Computed values

1. [Ta(O2)2(OH)2(H2O)]⁻ dissolved in water, distorted pentagonal bipyramidal, singlet, ligand bound by 4 O; ligand, in any protonation state: peroxide: B3LYP-D4/C-PCM with no outer waters distance from Ta to the nearest O donor atom of the ligand 1.994 Å, longest bond length from Ta to the ligand's O 2.015 Å, shortest Ta–OH bond length 1.936 Å, max. tantalum–hydroxide bond length r(Ta–OH) 1.997 Å, bond length R(Ta–OH₂) 2.343 Å